First-principles data

Within DFT (PBE), GeSn2SiO8 (space group P3) (remark: doubtful: the cell and its end members may not have kept one structure) is found to have a GeSi3O8–GeSn3O8 mixing energy (P3 endmembers as reference) of 0.941 meV atom⁻¹.